1. Cs2SrMgBi2 (Pccm): PBE cell volume per atom 45 A^3/atom
2. LiReSn4 (I4/mcm): r2SCAN density ρ 8.69 g/cm³, E_hull (compound itself excluded from the hull) 129 meV/atom, cohesive energy E_c 3.67 eV atom⁻¹, density of states at the Fermi level 0.62 per eV per atom
3. ZnGe5As2 (P-4m2): r2SCAN+rVV10 (remark: the crystal is unstable) negative of the reaction energy for O2 uptake 5.75 eV per molecule
4. YCoGa (Pnma): r2SCAN maximum atomic magnetic moment μ_max 1.48 Bohr magnetons, μ_0M 0.00 T, absolute spin polarisation at the Fermi level 0.0 %, lowest energy among non-FM spin configurations, referenced to FM -90 meV per magnetic atom